Computed values

Task: estimate the transition-state theory on PBEsol result for an isolated Cr adatom on Hf(0001) (remark: the same calculation in r2SCAN+rVV10 missed its lab check on barriers; only a scale, as the barrier is under 3 kT).
Answer: adatom hop rate per path along the easy diffusion direction at 25 °C 2.7e+11 s⁻¹, adatom hop rate per path along the easy diffusion direction at 100 °C 4e+11 s⁻¹, adatom hop rate per path along the easy diffusion direction at 250 °C 6.2e+11 s⁻¹ and adatom hop rate per path along the easy diffusion direction at 400 °C 7.9e+11 s⁻¹

Task: estimate the r2SCAN+rVV10 result for wurtzite-type GaN with calcium substituted on 8.33% and titanium on 8.33% of the cation sites ((0001) epitaxial film, +2% biaxial strain, alloy modeled by one Ga40Ca4Ti4N48 SQS).
Answer: average QTAIM atomic charge of Ga 1.65 e

Q: What does binary-encounter-Bethe (BEB) theory on G0W0 levels//ωB97X-D3(BJ) give for gaseous SH (name: sulfanyl radical) (remark: this method missed its lab check)?
A: The peak electron-impact total ionization cross section (TICS) is 4.27 Å².

Q: What does PBEsol on HSE06 geometries give for Sr on the Al site in AlN (aluminium nitride) (charge +2, spin 3/2, about Cs symmetry, nucleus: N with 4 Al at 1.87 to 1.89 Å, 2.78 Å from the atom with the most spin) (remark: the ground state is unsure)?
A: The isotropic part of the nitrogen-14 hyperfine tensor is 0.84 MHz, the ¹⁴N dipolar HFCC A_dip (A∥ = A_iso + 2A_dip) is 1.58 MHz, the ¹⁴N quadrupole coupling constant e²qQ/h is 0.42 MHz and the site spin magnetisation (Voronoi-cell integration) is 0.090 electrons.

Q: What does PBE0-D3(BJ)//ωB97X-D3(BJ) give for the gas-phase ion-pair formation e⁻ + Si(NMe2)(OMe)3 → Si(OMe)3⁻ + NMe2⁺ (rearranged) + e⁻ (remark: not checked against measurements)?
A: The 0 K thermochemical threshold energy is 8.74 eV.

Task: estimate the ωB97M-V//ωB97X-D3(BJ) result for gaseous Co(CO)2(SMe2) (name: dicarbonyl(dimethyl sulfide)cobalt) (remark: not checked against measurements).
Answer: adiabatic electron affinity EA_ad 0.56 eV

Q: What does r²SCAN give for Cr on the C site in 4H-carborundum (4H structure, k-site C replaced by Cr, charge-neutral, spin state 2S = 2, relaxed to an off-site interstitial-plus-vacancy-type configuration)?
A: The distance r(Cr–Si) to the 3 nearest Si atoms adjacent to Cr or to its site before relaxation is 2.14 Å, the k_stretch(Cr–Si) for the 3 nearest Si neighbouring Cr or its starting site is 15.7 eV/Å², the distance r(Cr–C) to the nearest C (counting atoms neighbouring Cr or its initial position) is 2.28 Å, the Cr–C bond-stretching force constant (closest C atom among the neighbours of Cr and of its original site) is 4.0 eV/Å², the length of each of the 2nd through 3rd shortest Cr–C contacts, counting neighbors of Cr and of its unrelaxed position is 2.30 Å and the Cr–C bond-stretching force constant k (2nd–3rd closest C among the neighbours of Cr and of its original site) is 3.4 eV/Å².

Task: estimate the HSE06-D3(BJ) on r2SCAN+rVV10 geometries result for a bilayer of α-In2Se3-type In2Te3 (fourfold side down) in AbBcA BcCaB stacking (stacking listed bottom to top, anions in uppercase) (remark: not checked against measurements; a layer's own planes slip at some shifts, so it may keep its form only by symmetry).
Answer: Δφ (electrostatic potential in vacuum, above minus below) -1975.2 mV

Q: What does DD-PBE0 on HSE06 geometries give for W on the Hf site in HfZrO4 (hafnium zirconate) (#7) (polar orthorhombic phase, Hf and Zr in alternate (001) planes, charge 0, spin 1, about C1 symmetry, nucleus: O with 1 W at 2.09 Å, 2 Zr at 2.16 to 2.27 Å and 1 Hf at 2.23 Å, 2.09 Å from the atom with the most spin)?
A: The ¹⁷O isotropic hyperfine coupling constant is 1.06 MHz, the ¹⁷O dipolar hyperfine coupling T (A∥ = a_iso + 2T) is 1.97 MHz, the ¹⁷O C_Q is 1.55 MHz and the site spin magnetisation (Voronoi-cell integration) is 0.063 electrons.

Q: What does LAK on r2SCAN geometries give for a Zn atom (bonded to 4 O at 1.93 to 2.01 Å) in In-Zn-O in the amorphous phase (In:Zn at. ratio 1:2) (defect-free quenched configuration #5) (remark: such values missed their lab check; a learned potential made the glass)?
A: The ⁶⁷Zn quadrupolar coupling constant C_Q is -9.0 MHz.

Task: estimate the ωB97M-V/SMD//B3LYP-D4 result for the aqueous oxidation of the Si-C bond in Si(OH)F2-CH3, a cluster model of a low-k organosilicate, by H2O2 with F⁻ (stepwise oxidation mechanism, with 3 additional explicit waters, etchant as a preformed complex at 1 M) (remark: this method missed its lab check; probably too high, as this functional overestimates saddles with a long O-O bond).
Answer: ΔE_el of the second saddle point vs. separated reactants, C-O forms, Si-C breaks, O-O breaks and H transfer 78.1 kJ/mol

Q: What does HISS give for oxygen-vacancy–chlorine complex near the interface of an amorphous HfO2 film on amorphous SiO2 (5.5 Å deep in a-HfO2, measured from interface 1) (remark: one site in one model; a lower structure may be missing; not checked against measurements)?
A: The reaction energy for defect passivation using Cl2 molecules as source or sink of atoms, Fermi level at the middle of the amorphous HfO2 band gap (exothermic negative) is -1.86 eV and the reaction energy of passivation by HCl with release of 1/2 H2, Fermi level at midgap of amorphous HfO2 (negative = exothermic) is -0.84 eV.

Q: What does LAK on r2SCAN geometries give for an In atom (bonded to 5 O; 2.94 Å from the defect) at interstitial H (charge -1; as a hydroxyl; nearest metals Zn at 2.4 Å, Zn at 2.4 Å, Ga at 2.8 Å, In at 2.9 Å and Ga at 3.0 Å) in amorphous phase of In-Ga-Zn-O with 2:1:1 cation stoichiometry (remark: such values missed their lab check, which had only other elements; a learned potential made the glass; it may ionize in a larger cell; metals trap two of the electrons, and in HSE06 such forms are almost never as stable as charge +1)?
A: The ¹¹⁵In C_Q is -348 MHz.

Task: estimate the PBEsol result for an ordered alloy formed by replacing 1 out of every 8 In atoms with C in InP (indium(III) phosphide) (#216) (neutral In7CP8 supercell, space group R3m, uniaxial tension along [111], all other stress components relaxed) (remark: may be of another magnetic state; the cell distorts with no load, and only one orientation of that was followed).
Answer: true axial stress σ_t under 1% tensile strain 0.78 GPa, true axial stress σ_t under 2.5% tensile strain 1.87 GPa, true axial stress σ_t under 5% tensile strain 3.63 GPa, true axial stress σ_t under 7.5% tensile strain 5.28 GPa, true axial stress σ_t under 10% tensile strain 6.73 GPa and true axial stress σ_t under 12.5% tensile strain 7.89 GPa

Q: What does ωB97X-D3(BJ) give for the transition state of the gas-phase ligand exchange Ni(acac)2 + AlH(CH3)2 → NiH(acac) + Al(acac)(CH3)2 (triplet path, step 2 of 2; acac: acetylacetonate)?
A: The unsigned imaginary frequency ν_i is 70 cm-1, the length of the additional Ni-Al bond between the two reactants is 2.43 Å, the Mayer bond order of the additional Ni–Al bond between the two reactants is 0.34, the length of the additional Ni-C bond between the two reactants is 2.26 Å, the Mayer bond order of the additional Ni–C bond between the two reactants is 0.40 and the sum of Hirshfeld charges on the atoms of the first reactant is 0.01 e.

Task: estimate the r2SCAN on r2SCAN+rVV10 geometries result for a C atom (bonded to H and 2 C, and to Ru of the surface; one of 4 alike) of intact adsorbed NiCp2 on bare Ru(0001) surface (coverage 0.99 × 10¹⁴ cm⁻²) (remark: partly dissociated, with a bond stretched by over 18%).
Answer: Bader charge on C in the ground state -0.14 e, final-state partial charge on C from Bader analysis, including the charge of the core hole -1.16 e, ΔN_Bader of the adsorbate (core-hole state minus ground state, overestimates charge transfer) 0.88 and peak-to-peak variation of the initial-state carbon 1s shift among like atoms 0.34 eV

Q: What does rev-vdW-DF2 give for AlH2Cl_ads → AlH2_ads + Cl_ads on aluminum-terminated Ni2Al3(10-11) (remark: this method puts whole depositions too far uphill)?
A: The surface reaction energy ΔE, each adsorbate in its own cell is -0.12 eV.

Task: estimate the RPBE//r2SCAN+rVV10 result for the reaction Si-H* + SiH2(NMe2)2 → Si-SiH2(NMe2)* + HNMe2 (ligand exchange on a hydrogen-ended surface) on Si(100)-(2×1), with one H on each dimer atom (1.18 nm² cell) (remark: not checked against measurements; a higher saddle may lie on the way; includes a rearrangement after desorption).
Answer: overall barrier for reaction and desorption, taken as the largest uphill energy difference from any earlier to any later state 1.30 eV

Task: estimate the r²SCAN result for Ir_i in amorphous La2O3 (charge state q = -1, lowest-energy site per supercell, averaged over supercells) (remark: a learned potential made the glass; charge or spin leaves the guest in some cells; an electronic state is unsure).
Answer: net atomic charge of Ir from Bader analysis -0.24 e and total magnetisation 0.0 μ_B

Q: What does HSE06 on r2SCAN geometries give for an O atom (bonded to 1 In and 3 Ga; 2.52 Å from the defect) at an O vacancy holding one H (charge +1; as H on metal; the missing O was bonded to 1 In and 2 Ga; nearest metals Ga at 1.9 Å, In at 2.3 Å, Ga at 2.5 Å, Ga at 2.8 Å and Ga at 3.5 Å) in In-Ga-O in the amorphous phase (In:Ga at. ratio 1:2) (remark: such values missed their lab check; a learned potential made the glass)?
A: The ¹⁷O quadrupole coupling C_Q (eQV_zz/h) is 1.87 MHz.

Task: estimate the HSE06 result for interstitial Pt in GaAs (gallium(III) arsenide) (charge +1, spin 1/2, about C1 symmetry, nucleus: As with 1 Pt at 2.36 Å and 3 Ga at 2.44 to 2.75 Å, with the most spin) (remark: the isotropic part lacks core polarization; in a test radical the isotropic part was over 25% off the all-electron value).
Answer: smallest-magnitude principal value of the ⁷⁵As hyperfine tensor -87.9 MHz, intermediate-magnitude principal value of the ⁷⁵As hyperfine tensor -93.2 MHz and ⁷⁵As principal hyperfine coupling constant of largest magnitude 345 MHz

Task: estimate the ωB97M-V/SMD//B3LYP-D4 result for Ge–Si bond scission in GeH(OH)2-SiH3, a molecular model of SiGe, via acidic hydrolysis with H3O⁺ in water (extra explicit H2O: 3, etchant: 1 mol/L, mechanism: dissociative) (remark: this method missed its lab check; no saddle was found, so a constrained structure stands in for it; probably too high, as the hydronium must stay beside the bond).
Answer: electronic energy of TS2 (Ge–O bond formation) relative to separated reactants 90.8 kJ/mol

Q: What does RPBE on r2SCAN geometries give for Ge migration by the vacancy mechanism in RhAl (Pm-3m) (on Al's site, paired with a vacancy of Al) (remark: the same calculation in r2SCAN missed its lab check; an upper bound)?
A: The extrinsic diffusion activation energy (fixed vacancy concentration) is 1.68 eV.

Task: estimate the HSE06 result for Na on the B site in cubic boron monoarsenide (#216) (relaxed off-site Na, interstitial–vacancy-like configuration, defect charge -2) (remark: from a small supercell, whose images affect the defect strongly).
Answer: distance r(Na–B) to the 3 nearest B atoms adjacent to Na or to its site before relaxation 2.35 Å, distance r(Na–As) to the 3 nearest As atoms adjacent to Na or to its site before relaxation 2.37 Å, distance r(Na–As) to the 4th–6th closest As (counting the neighbours of Na and those of its starting position) 2.69 Å and distance r(Na–As) to the 7th nearest As (counting atoms neighbouring Na or its site before relaxation) 3.50 Å

Task: estimate the LAK on r2SCAN geometries result for an O atom (bonded to 2 Ga and 1 Zn at 1.81 to 2.04 Å) in amorphous Ga-Zn oxide (Ga:Zn = 2:1) (defect-free, quenched sample 7) (remark: such values missed their lab check; a learned potential made the glass).
Answer: ¹⁷O quadrupole coupling C_Q (eQV_zz/h) 5.11 MHz

Q: What does LAK on r2SCAN geometries give for a Zn atom (bonded to 4 O; to 3 O without the defect; 3.49 Å from the defect) at an O vacancy (charge 0; the missing O was bonded to 2 Ga and 1 Zn; nearest metals Ga at 1.6 Å, Ga at 1.8 Å, Zn at 2.5 Å, Zn at 3.0 Å and Zn at 3.4 Å) in Ga-Zn-O in the amorphous phase (Ga:Zn at. ratio 1:5) (remark: such values missed their lab check; a learned potential made the glass; the sign means little, as η is near 1)?
A: The ⁶⁷Zn quadrupolar coupling constant C_Q is 40.1 MHz.

Q: What does PBE0-D3(BJ)//ωB97X-D3(BJ) give for Mo(CH2CHCH2)4 + BH3 → MoH(CH2CHCH2)3 + BH2CH2CHCH2 (gas-phase ligand exchange) (remark: not checked against measurements)?
A: The enthalpy of the singlet transition state for step 1 of 2 relative to the separated reactants at 298 K is 34.2 kJ/mol.

Q: What does DD-PBE0 on r2SCAN geometries give for Pd_i in amorphous HfO2 (q = +2, E_F = E_g/2 above the VBM, average of the lowest-energy sites of all cells) (remark: not checked against measurements; a learned potential made the glass; the glass settled further in some cells)?
A: The incorporation energy relative to an isolated Pd atom is -0.94 eV.

Task: estimate the HSE06 result for Sn on the Ti site in rutile titania (#136) (remark: this charge state isn't settled).
Answer: nearest-neighbour Sn–O distance, charge state +2 1.94 Å and displacement of Sn from the lattice site in charge state +2 0.28 Å

Task: estimate the RPBE//r2SCAN+rVV10 result for the reaction O-H* + BCl3 + NH3 → O-BCl2* + NH3·HCl (first ligand exchange) on α-cristobalite SiO2(101) with 4.9 single silanols per nm² (1.63 nm² cell) (remark: r2SCAN+rVV10 missed its lab check on barriers; a higher saddle may lie on the way; the saddle covers only a later part of the step; the saddle covers only part of the step).
Answer: transition-state energy relative to the adsorbed products -0.01 eV

Q: What does PBEsol on HSE06 geometries give for Pd on the Si site in β-trisilicon tetranitride (#176) (charge -3, spin 1/2, about C1 symmetry, nucleus: N with 3 Si at 1.72 to 1.77 Å, 3.14 Å from the atom with the most spin)?
A: The isotropic part of the nitrogen-14 hyperfine tensor is 5.23 MHz, the ¹⁴N dipolar HFCC A_dip (A∥ = A_iso + 2A_dip) is 1.11 MHz, the ¹⁴N quadrupole coupling constant e²qQ/h is -2.06 MHz and the site spin magnetisation (Voronoi-cell integration) is 0.028 electrons.

Task: estimate the HSE06 result for C on the O site next to Ga on the Al site in corundum (aluminium oxide) (charge 0, spin 1, about C1 symmetry, nucleus: O with 4 Al at 1.86 to 2.06 Å, 2.6 Å from the atom with the most spin).
Answer: ¹⁷O isotropic hyperfine coupling constant -16.0 MHz, ¹⁷O dipolar hyperfine coupling T (A∥ = a_iso + 2T) -5.26 MHz, ¹⁷O C_Q 2.51 MHz, η_Q 0.28, site spin magnetisation (Voronoi-cell integration) 0.062 electrons and N_s↑ − N_s↓ in the atom's PAW sphere 0.004 electrons